When Zr4C2PSe (P-6m2) is calculated with r2SCAN meta-GGA, the mass per unit volume is 6.407 g cm⁻³, the avg. NN distance r_NN is 2.446 Å, the a-axis lattice constant is 3.469 Å, the unit cell dimension c is 12.40 Å and the avg. NN distance at the Zr site (3 neighbors) is 2.357 Å. When YAg (Cmcm) is calculated with r2SCAN meta-GGA, the mass per unit volume is 6.631 g cm⁻³, the avg. NN distance r_NN is 3.017 Å, the a-axis lattice constant is 3.742 Å, the b is 10.99 Å, the unit cell dimension c is 4.793 Å and the avg. NN distance at the Ag site (9 neighbors) is 3.066 Å.